Simulation summary

Fe6ZnInN2 (R-3m) | r2SCAN | elastic stiffness constant C11 277 GPa | elastic stiffness constant C12 125 GPa | elastic stiffness constant C13 95.4 GPa | elastic stiffness constant C33 250 GPa | elastic stiffness constant C44 60.0 GPa | elastic stiffness constant C14 -0.7 GPa
K₃Lu(PO₄)₂ (potassium lutetium double phosphate) (P3̄) | r2SCAN | average Bader charge of K 0.87 e | average Bader charge of Lu 2.30 e | average Bader charge of P 3.87 e | average Bader charge of O -1.58 e
Cr₂EuNaO₈ (I4̄) | r²SCAN shifted to the HSE06 gap | refractive index extrapolated to infinite wavelength 2.19 | high-frequency dielectric constant ε∞ 4.80 | n at 589 nm 2.36 | double refraction at long wavelengths 0.079 | birefringence (λ = 589 nm) 0.136 | E_onset (direct absorption, α = 1/μm) 2.58 eV
Pu₃UCe₂N₆ (C2/m) | r2SCAN | magnetic moment per atom 0.07 μB/atom
Mn₂Gd₂O₅S₂ (I4/mmm) | r2SCAN | calculated energy gap 0.00 eV
CaRuB (P-6m2) | r2SCAN | abs(CQ) for Ru 69.2 MHz | highest-frequency Ru NQR line 20.8 MHz | electric field gradient Vzz at B 1.64 ×10²¹ V/m² | quadrupole asymmetry parameter for boron 0.00 | abs(CQ) for B 1.61 MHz | highest-frequency B NQR line 0.804 MHz
Zr₄MgC₃ (R3̄m) | r2SCAN | average interband contribution to Im(ε) in the 800–2500 nm range 28
PtS₂ (platinum disulfide) (R3̄m) | r²SCAN+rVV10 | valence-band separation Ev1 − Ev2 0.49 eV